First-principles data

Task: estimate the DFT (PBEsol) result for As2 Cd1 Pb1 (space group I-42d) (with the lattice vectors of CdGeAs2).
Answer: calculated VBM–CBM gap 0.00 eV

Task: estimate the evGW0@r2SCAN result for In3 S4 Se2 Y3 (space group P1).
Answer: calculated VBM–CBM gap 1.38 eV

Task: estimate the HSE06 hybrid DFT result for CrSn2 (space group P6222) (+0.75% biaxial strain in the (0001) plane).
Answer: calculated VBM–CBM gap 0.00 eV

Task: estimate the HISS+SOC result for Al5 Co2 Ta1 (space group I4/mmm) (at 1.5 gigapascals).
Answer: calculated VBM–CBM gap 0.00 eV

Q: What does ωB97X give for Ag2 Cu1 O4 P1 (space group P1) (+0.8% [001] uniaxial strain)?
A: The calculated VBM–CBM gap is 6.78 eV.

Q: What does DFT-LDA give for I1 Li6 O5 P1 (space group F-43m) ((001) in-plane biaxial strain of +2%)?
A: The calculated VBM–CBM gap is 5.08 eV.

Task: estimate the r2SCAN meta-GGA result for Al2 Ni8 P1 (space group Immm) (-1.2% [100] uniaxial strain).
Answer: calculated VBM–CBM gap 0.00 eV

Q: What does TASK give for Al3 Cr4 (space group I4/mmm) (under biaxial strain of +1.6% in the (001) plane, other dimensions fixed) (remark: doubtful)?
A: The calculated VBM–CBM gap is 0.00 eV.